Simulation summary

| compound | symmetry | case | functional | remark | result |
|---|---|---|---|---|---|
| B₂NP | Pmn2₁, orthorhombic | - | HSE06 | - | calculated energy band gap 1.22 eV |
| Hf2Nb2CN3 | P4/mmm | - | PBEsol | - | wavenumber of the lowest-lying optical phonon at the Brillouin zone centre (negative if imaginary) 123.9 cm-1; ρph(300 K) in the ab plane 29.17 uOhm cm; phonon-limited resistivity along the c axis at 300 K 24.74 uOhm cm; electron-phonon coupling strength λ 1.381; electron MFP at 300 K 2.755 nm |
| Ga₄AlN₄P | R3m, rhombohedral | - | r2SCAN | - | unit cell dimension a 3.280 angstrom; lattice constant c 41.09 angstrom; density ρ 5.112 g/cm^3; mean nearest-neighbor separation 1.984 angstrom |
| KGe₂H₃O₅ | P1, triclinic | - | r2SCAN | without LO-TO splitting | highest phonon wavenumber at q = 0 (without LO–TO splitting) 3712 cm-1 |
| Ba₃Lu₄O₉ | R32, rhombohedral | - | r2SCAN | - | electron effective mass m* 0.59 m_0 |
| Ba₂TiMnO₆ | Fm3̄m, cubic | fixed Ba₂ZrMnO₆ cell | HSE06 | - | wavenumber of the lowest-lying optical phonon at the Brillouin zone centre (negative if imaginary) -332.6 cm-1 |
| Sn2Pb4SiO8 | I-4m2 | - | r2SCAN+rVV10 | - | electron effective mass m* 0.46 m_0 |
| Rb₂Te₅ | C2/m, monoclinic | - | PBEsol | - | average volume per atom 37.9 Å³/atom |